DFT results

formula & symmetry & theory & remark & electronic part of the thermal conductivity at 300 K derived from the electrical resistivity via the W–F law [W/(m K)] & K/μ & compressional wave velocity [km s⁻¹] & shear sound velocity [km s⁻¹] & mean acoustic wave velocity [km s⁻¹] & Debye temperature θ$_{D}$ [K] & κ$_{L}$,min [W/(m K)] \\
\hline
Heusler SnNi$_{2}$Sc & - & r2SCAN & metallic, and in good metals electrons carry most of the heat & 17 & 2.41 & 5.31 & 2.75 & 3.07 & 371 & 0.99 \\
PdBaGe$_{2}$Si & I4mm, tetragonal & r2SCAN & metallic, and in good metals electrons carry most of the heat & 34 & 1.91 & 4.55 & 2.52 & 2.81 & 303 & 0.70 \\